Na2LiInBr2Cl4 (P1) by vdW-DF3-opt1 → calculated bandgap 3.22 eV
CoPt7 (I4/mmm) by HSE06 → calculated bandgap 0.00 eV
CuHg2BSe4 (I-4) by WC → calculated bandgap 0.00 eV
ScHfRu2 (Immm) by PBEsol → calculated bandgap 0.00 eV
Pb5ZnS6 (P-3m1) by HSE12 → calculated bandgap 0.82 eV
InTaF6 (Fm-3m) by LDA → calculated bandgap 3.39 eV
In2Al2Te5S (Cm) by r2SCAN+D3(BJ) → calculated bandgap 0.48 eV
ThOsH6 (R-3m) by HSE12 → calculated bandgap 3.62 eV
WZrC2 (P-6) by HSE03 → calculated bandgap 0.00 eV
Ag5Sn (R32), fixed Pd5Sn cell by HSE06 → calculated bandgap 0.00 eV
RuCoNiAl3 (P4mm), +2% biaxial strain in the (001) plane by PBEsol → calculated bandgap 0.00 eV
Ca2HgZnS4 (R3m) by DD-r2SCANH → calculated bandgap 2.54 eV
Ca2ThS4 (Cmmm), ε_[001] = -1.5%, uniaxial by r2SCAN+D3(BJ)-ATM → calculated bandgap 2.72 eV
CdHgSTe (Cm), under +1.2% shear between [010] and [001] by HSE06 → calculated bandgap 0.64 eV
CdIn2GeN4 (I-42m) by r²SCAN → calculated bandgap 0.45 eV
Sc3InN4 (Pmmm), +2.4% biaxial strain in the (010) plane, other dimensions held by optB88-vdW → calculated bandgap 0.73 eV
Sr2AuP (R3m) by optB88-vdW → calculated bandgap 0.40 eV
Sn2S3Se (Ima2), -3% biaxial strain in the (001) plane, other dimensions held by HSE06 → calculated bandgap 1.33 eV
ScGe2InSeS4 (Cm) by M05 → calculated bandgap 1.39 eV
NbRh3 (Pm-3m), -2% biaxial strain parallel to (111) by LDA → calculated bandgap 0.00 eV
K3RbBeSb2 (R3m) by r2SCAN0 → calculated bandgap 2.47 eV
cubic KBH4 (F-43m) by HSE06 → calculated bandgap 7.51 eV
Au2ScBO4 (I-4) by optPBE-vdW → calculated bandgap 0.00 eV
SrTiSi2O7 (Cmcm), ε_[001] = -0.75%, uniaxial by evGW0@r2SCAN → calculated bandgap 7.60 eV
VO (P4/nmm) by MS2 → calculated bandgap 0.00 eV
La3InCu4O8 (R-3m) by revM11 → calculated bandgap 8.41 eV
Mo2Co (I4/mcm) by LDA → calculated bandgap 0.00 eV
Al2CO (R-3m), +3% biaxial strain parallel to (11-20) by r²SCAN → calculated bandgap 0.79 eV
Mg3ZnTe4 (P-43m) by r2SCANh → calculated bandgap 2.93 eV
Zn4SeS2Te (I-4), -2% biaxial strain parallel to (100) by HISS → calculated bandgap 3.00 eV
Cd2Sc3InO8 (R-3m) by PBEsol → calculated bandgap 2.44 eV
Hf2ZrTi3Al6 (C2/m) by WC → calculated bandgap 0.00 eV